DFT results

magnesium sulphide (MgS) [P63mc] (under biaxial strain of -2.25% in the (11-20) plane) was studied in PBEsol, where its direction-averaged hole mass mh (harmonic mean) equals 0.668 m0, its energy difference ΔE with respect to the unstrained lattice equals 5.039 meV per atom and its average in-plane stress (tensile positive) equals -1.496 GPa.

Within PBEsol, In2Ba3O6 [I4/mmm] is found to have a direction-averaged hole mass mh (harmonic mean) of 0.996 m0.

Zn4Cd3MgO8 [P3m1] (under biaxial strain of +2% in the (0001) plane) was studied in PBEsol, where its direction-averaged hole mass mh (harmonic mean) equals 0.288 m0, its energy difference ΔE with respect to the unstrained lattice equals 4.657 meV per atom and its average in-plane stress (tensile positive) equals 2.841 GPa.

Within PBE+SOC, a sheet of SnGe3Se4 (+0.8% biaxial strain in its plane) is found to have a direction-averaged hole mass mh (harmonic mean) of 0.249 m0.

Within PBE+D3(BJ), Ga3InAl2As6 [P31m] (under biaxial strain of +1.6% in the (0001) plane) is found to have a direction-averaged hole mass mh (harmonic mean) of 0.091 m0.

Zn8S2Se3Te3 [Pm] (under biaxial strain of -1.5% in the (001) plane) was studied in GLLB-SC, where its direction-averaged hole mass mh (harmonic mean) equals 0.295 m0.

SnCO4 [P321] was studied in PBEsol, where its direction-averaged hole mass mh (harmonic mean) equals 0.525 m0.